Simulation summary

1. monoclinic Ga2O3, oxygen vacancies, uncharged defect on a 4-coordinated O site: DFT (PBEsol) (remark: a lower structure may have been missed; this charge state may not be the stable one) distance from the vacant site to Ga (the nearest Ga) 1.55 Å, distance from the vacant site to Ga (the 2nd nearest Ga) 2.00 Å, distance from the vacant site to Ga (the 3rd to 4th nearest Ga) 2.16 Å